When SnGe2SiO8 in P3 is calculated with DFT-PBE, the cell volume per atom is 19 A^3/atom.
We ran GFN1-xTB (tight binding) on Mo3VS8 in Imm2 (+1% uniaxial strain along [001]) (remark: doubtful: it relaxed to a cell whose proportions differ from the given one's by over 8%) and found that its cell volume per atom is 17 A^3/atom.